First-principles data

## α-yttrium dicarbide
HSE03 results
remark: without LO-TO splitting
maximum zone-center phonon frequency (no LO-TO splitting): 1715 cm⁻¹

## MAX-phase V2GaC, +1.5% isotropic strain within the (0001) plane
hybrid DFT (HSE06) results
remark: without LO-TO splitting
maximum zone-center phonon frequency (no LO-TO splitting): 696 cm⁻¹

## tetragonal Mo-Cu compound MoCu2 [I4/mmm]
DFT (PBEsol) results
remark: without LO-TO splitting
maximum zone-center phonon frequency (no LO-TO splitting): 236 cm⁻¹

## tetragonal MoTi3C4 (molybdenum titanium carbide) [I4/mmm]
DFT (PBEsol) results
remark: without LO-TO splitting
maximum zone-center phonon frequency (no LO-TO splitting): 660 cm⁻¹

## SrCaO2 [R-3m]
rigid-ion Morse (force field) results
remark: without LO-TO splitting
maximum zone-center phonon frequency (no LO-TO splitting): 509 cm⁻¹

## tetragonal Ba-Y-Ca-Pt compound BaYCa2Pt [P4/mmm]
PET-OMat-S (machine-learned potential) results
remark: without LO-TO splitting
maximum zone-center phonon frequency (no LO-TO splitting): 199 cm⁻¹

## monoclinic MgPb2I6 (magnesium lead iodide) [C2/m]
HSE06+D3(BJ) results
remark: without LO-TO splitting
maximum zone-center phonon frequency (no LO-TO splitting): 213 cm⁻¹

## rhombohedral ordered InP0.25Sb0.75 [R3m], -4.5% isotropic strain within the (0001) plane
DFT (r2SCAN) results
remark: without LO-TO splitting
maximum zone-center phonon frequency (no LO-TO splitting): 309 cm⁻¹

## SnTi2O [Cmmm]
DFT (LDA) results
remark: without LO-TO splitting
maximum zone-center phonon frequency (no LO-TO splitting): 559 cm⁻¹

## orthorhombic ZnBiI (zinc bismuth iodide) [Cmcm], uniaxial [001] strain of -0.8%
DFT (LDA) results
remark: without LO-TO splitting
maximum zone-center phonon frequency (no LO-TO splitting): 200 cm⁻¹

## TeO3 [R-3c], at 2 GPa
DFT (PBEsol) results
remark: without LO-TO splitting
maximum zone-center phonon frequency (no LO-TO splitting): 806 cm⁻¹

## monoclinic K2ThCu2S4 (potassium thorium copper sulfide) [C2/m], at a pressure of 1.5 GPa
HISS results
remark: without LO-TO splitting
maximum zone-center phonon frequency (no LO-TO splitting): 323 cm⁻¹

## tetragonal ordered Si0.125Ge0.875 [P-4m2]
hybrid DFT (HSE06) results
remark: without LO-TO splitting
maximum zone-center phonon frequency (no LO-TO splitting): 404 cm⁻¹

## Na2CrOCl5 [Cm]
DFT (r2SCAN) results
remark: without LO-TO splitting
maximum zone-center phonon frequency (no LO-TO splitting): 992 cm⁻¹

## monoclinic ordered CdSe0.25Te0.75 [Pm], -1.5% isotropic strain within the (001) plane
DFT (PBEsol) results
remark: without LO-TO splitting
maximum zone-center phonon frequency (no LO-TO splitting): 180 cm⁻¹

## rhombohedral Cs2SeN2 [R-3m]
DFT (LDA) results
remark: without LO-TO splitting
maximum zone-center phonon frequency (no LO-TO splitting): 2260 cm⁻¹